DFT results

Formula & Space group & System & Functional & Remark & Result \\
\hline
MgSe$_{4}$Ta$_{2}$ & Pnnm & - & r2SCAN & - & B$_{0}$ 83 GPa \\
PtSSi(100) surface & Pca2$_{1}$ & film 11.5 angstroms in thickness & r2SCAN & - & EA 4.91 eV \\
N$_{5}$Ta$_{4}$ & I4/m & Sb substitutional on Ta, x_Sb = 25% & r2SCAN & - & a 7.110 Å; cell length c 4.242 Å; ⟨d$_{NN}$⟩ (dopant site, 6-fold coordination) 2.163 Å; relative change in volume per atom 6.616 % \\
CNNbW & Cm & - & rMS-RPBEl & - & electronic density of states near the Fermi level (within about 0.4 eV) 0.181 states/eV per atom \\
AsBaCu(001) surface & P2$_{1}$3 & film 13.2 angstroms in thickness & HSE06 & - & EA 1.85 eV \\
Ru$_{4}$V$_{5}$W(110) surface & P4/mmm & film 8.5 angstroms in thickness & r2SCAN+SOC & doubtful: it includes the strain energy of another functional's geometry & γ$_{surf}$ 2.73 J m-2 \\
Ag$_{3}$La$_{5}$ & P4/mmm & Y substitutional on La (next to 8 Ag and 6 La), sublattice concentration 1/20 & r2SCAN & - & a 3.796 Å; cell length c 16.60 Å; ⟨d$_{NN}$⟩ (dopant site, 14-fold coordination) 3.419 Å; relative change in volume per atom -0.116 % \\
Co$_{5}$TaTi$_{4}$ & P4/mmm & - & PET-OMat-S (machine-learned potential) & - & Voigt–Reuss–Hill shear modulus 53.42 GPa; E$_{Hill}$ 144.1 GPa; C$_{11}$ 206.6 GPa; C$_{12}$ 109.7 GPa; C$_{13}$ 145.5 GPa; C$_{33}$ 235.8 GPa \\
CNb$_{2}$Se$_{2}$ & R-3m & - & rev-vdW-DF2 & - & B$_{0}$ 64 GPa \\
InN$_{6}$Sc$_{3}$Y$_{2}$ & Pm & neutral Sc vacancy (site 1 of 3), supercell size: 24 atoms & LAK & doubtful: the moment doesn't fit the electron count, so bands are partly filled on this k-mesh & net spin magnetization integrated over the cell 2.821 μB; largest on-site spin moment 0.396 μB \\
LaRu$_{3}$Ta$_{2}$ & P4/mmm & - & r2SCAN+SOC & - & electronic density of states near the Fermi level (within about 0.4 eV) 0.550 states/eV per atom \\
AlMgZr$_{2}$ & P4/mmm & neutral antisite Al on the Mg sublattice, supercell size: 36 atoms, reference: pure elements & r2SCAN+rVV10 & - & formation enthalpy -0.70 eV \\